Al2Cu in P4/mmm, tetragonal (at p = 9 GPa) was studied in DFT-PBEsol, where its mass density equals 4.428 g cm⁻³, its nearest-neighbor distance averaged over all atoms equals 2.428 Å and its smallest separation between any copper atom and another atom equals 2.428 Å. As measured, Al2Cu (I4/mcm) at ambient pressure has a density of 4.35 g/cm³.